Compound & Space group & Method & Result \\
\hline
PbZnSeTe & P3m1 & PBE & hole mass (harmonic mean over directions) 0.367 m_e; elastic constant C11 60.02 GPa; elastic constant C12 27.47 GPa; elastic constant C13 18.69 GPa; elastic constant C33 48.73 GPa \\
In3AlGa2P6 & P31m & r2SCAN+D3(BJ) & hole mass (harmonic mean over directions) 0.291 m_e \\